DFT results

Task: estimate the DFT-r2SCAN result for CaRhCl6 (R-3) (+2.25% shear strain between [0001] and [11-20]).
Answer: average distance from each atom to its closest neighbor 2.376 Å, shortest Rh–neighbor distance in the first coordination shell 2.322 Å and longest Rh–X distance (X = first-shell neighbor) 2.327 Å

Q: What does DFT-r2SCAN give for NiGaGe2O6 (R3, No. 146) (using the NiGaPb2O6 cell parameters)?
A: The average distance from each atom to its closest neighbor is 1.951 Å and the ⟨dNN⟩ (Ge site, 6-fold coordination) is 2.155 Å.

Q: What does DFT-PBEsol give for MnFe3PtNi3 (Cm, No. 8) (under +2.4% shear between [010] and [001]) (remark: not the ground state)?
A: The average distance from each atom to its closest neighbor is 2.474 Å, the shortest Fe–neighbor distance in the first coordination shell is 2.429 Å and the longest Fe–X distance (X = first-shell neighbor) is 2.621 Å.

Q: What does DFT-HSE06 give for Zn2CrO4 (C2/c, No. 15) (using the Zn2WO4 cell parameters)?
A: The average distance from each atom to its closest neighbor is 1.813 Å and the ⟨dNN⟩ (Cr site, 4-fold coordination) is 1.769 Å.

Task: estimate the DFT-HSE06 result for cubic CaSiO3 perovskite (Pm-3m) (-4.5% uniaxial strain along [001], other dimensions held).
Answer: average distance from each atom to its closest neighbor 1.889 Å, shortest Si–neighbor distance in the first coordination shell 1.705 Å and longest Si–X distance (X = first-shell neighbor) 1.785 Å

Task: estimate the HSE06+D3 result for Te2Se (R3m, No. 160) (+2.4% equibiaxial strain in (0001), other strain components zero).
Answer: average distance from each atom to its closest neighbor 2.887 Å, shortest Te–neighbor distance in the first coordination shell 2.832 Å and longest Te–X distance (X = first-shell neighbor) 2.996 Å

Q: What does DFT-r2SCAN give for MgRh4In3 (Cmmm) (on the lattice of MgRh4Al3)?
A: The average distance from each atom to its closest neighbor is 2.574 Å and the ⟨dNN⟩ (In site, 8-fold coordination) is 2.609 Å.

Q: What does DFT-r2SCAN give for Sb2RuFeO6 (Cm) (-4.5% uniaxial strain along [100], other dimensions held)?
A: The average distance from each atom to its closest neighbor is 1.972 Å, the shortest Ru–neighbor distance in the first coordination shell is 1.990 Å and the longest Ru–X distance (X = first-shell neighbor) is 2.083 Å.

Task: estimate the r2SCAN+rVV10 result for Cu2MoSe4 (I-42m) (+2.4% shear strain between [100] and [001]).
Answer: average distance from each atom to its closest neighbor 2.375 Å, shortest Mo–neighbor distance in the first coordination shell 2.364 Å and longest Mo–X distance (X = first-shell neighbor) 2.365 Å

Task: estimate the DFT-r2SCAN result for η-AuSn4 (Ccce, No. 68) (under +3% shear between [010] and [001]).
Answer: average distance from each atom to its closest neighbor 2.887 Å, shortest Sn–neighbor distance in the first coordination shell 2.884 Å and longest Sn–X distance (X = first-shell neighbor) 3.069 Å

Task: estimate the DFT-r2SCAN result for Mo2Au (I4/mmm, No. 139) (using the Ta2Au cell parameters).
Answer: average distance from each atom to its closest neighbor 2.822 Å and ⟨dNN⟩ (Mo site, 12-fold coordination) 2.930 Å

Q: What does DFT-r2SCAN give for Ta5Cr4Mo (P4/mmm, No. 123) (using the Ta5W4Mo cell parameters)?
A: The average distance from each atom to its closest neighbor is 2.784 Å and the ⟨dNN⟩ (Cr site, 8-fold coordination) is 2.779 Å.

Q: What does DFT-r2SCAN give for rhombohedral Lu6MoO12 ([0001] axis strained by -3%, remaining dimensions unchanged)?
A: The average distance from each atom to its closest neighbor is 2.059 Å, the shortest Mo–neighbor distance in the first coordination shell is 1.924 Å and the longest Mo–X distance (X = first-shell neighbor) is 1.924 Å.

Task: estimate the DFT-PBEsol result for ErLi2Au3 (P4/mmm) (on the lattice of LaLi2Au3).
Answer: average distance from each atom to its closest neighbor 2.824 Å and ⟨dNN⟩ (Er site, 14-fold coordination) 3.208 Å

Q: What does DFT-HSE06 give for Mg2AlBiO6 (R3, No. 146) (+1.6% equibiaxial strain in (0001), other strain components zero)?
A: The average distance from each atom to its closest neighbor is 1.989 Å, the shortest Mg–neighbor distance in the first coordination shell is 2.049 Å and the longest Mg–X distance (X = first-shell neighbor) is 2.186 Å.

Task: estimate the DFT-r2SCAN result for ordered TiSi0.75Ge0.25 (P2/m, No. 10) ([100] axis strained by +4.5%, remaining dimensions unchanged).
Answer: average distance from each atom to its closest neighbor 2.615 Å, shortest Ge–neighbor distance in the first coordination shell 2.664 Å and longest Ge–X distance (X = first-shell neighbor) 3.060 Å

Q: What does DFT-r2SCAN give for ordered In0.5Ga1.5Al2NAs3 (Cm, No. 8) (using the InGa3Al4N2P6 cell parameters)?
A: The average distance from each atom to its closest neighbor is 2.236 Å and the ⟨dNN⟩ (As site, 4-fold coordination) is 2.361 Å.

Q: What does DFT-r2SCAN give for Sc5Hf3C8 (R-3m) (on the lattice of Sc5Hf3N8)?
A: The average distance from each atom to its closest neighbor is 2.242 Å and the ⟨dNN⟩ (C site, 6-fold coordination) is 2.253 Å.

Task: estimate the DFT-r2SCAN result for La5ScAs6 (C2/m, No. 12) (using the La5ScSb6 cell parameters).
Answer: average distance from each atom to its closest neighbor 3.159 Å and ⟨dNN⟩ (As site, 6-fold coordination) 3.231 Å

Task: estimate the DFT-r2SCAN result for Y3NiCd2 (P-3m1, No. 164) (using the Y3PtCd2 cell parameters).
Answer: average distance from each atom to its closest neighbor 3.099 Å and ⟨dNN⟩ (Ni site, 8-fold coordination) 3.114 Å

Q: What does DFT-r2SCAN give for HfZrV4Mo2C6 (Pm) (on the lattice of HfZrTa4Mo2C6)?
A: The average distance from each atom to its closest neighbor is 2.151 Å and the ⟨dNN⟩ (V site, 3-fold coordination) is 2.077 Å.

Q: What does DFT-r2SCAN give for PbVNO2 (P4/mmm, No. 123) (using the PbTaNO2 cell parameters)?
A: The average distance from each atom to its closest neighbor is 2.188 Å and the ⟨dNN⟩ (V site, 6-fold coordination) is 2.029 Å.

Q: What does DFT-r2SCAN give for Sn2NbPbO6 (P4mm, No. 99) (using the Sn2TiPbO6 cell parameters)?
A: The average distance from each atom to its closest neighbor is 2.053 Å and the ⟨dNN⟩ (Nb site, 5-fold coordination) is 1.957 Å.

Task: estimate the DFT-PBEsol result for face-centered cubic Zr (remark: doubtful).
Answer: average distance from each atom to its closest neighbor 3.159 Å and ⟨dNN⟩ (Zr site, 12-fold coordination) 3.159 Å